Q: What does mBEEF give for a neutral Cd vacancy (site 3 of 5) in Cd5Hg2ZnS8 in Cm (48-atom cell, from the pure elements) (remark: doubtful: it includes the strain energy of another functional's geometry)?
A: The E_form is 4.26 eV.

Q: What does MACE-MPA-0 (machine-learned potential) give for the (0001) surface of Ti2TaMo2 in R-3m (4.6 Å film)?
A: The specific surface energy is 2.07 J m⁻².

Q: What does HSE06 give for the SnCsFBr₂ (010) surface in P2₁/m (10.9 Å film)?
A: The calculated smallest direct gap is 3.140 eV.

Q: What does r2SCAN give for a neutral Na vacancy in Na₂KCsTe₂ in P4mm (24-atom cell)?
A: The average outward movement of the atoms coordinating the defect site is 0.107 angstrom and the largest host-atom relaxation distance is 0.165 angstrom.